{"compound": "NbSe2Br2", "space_group": "P-1", "method": "r2SCAN+rVV10", "calculated density [g/cm³]": 5.23, "E_compound − E_competing phases [meV atom⁻¹]": -17, "atomization energy per atom [eV per atom]": 3.93}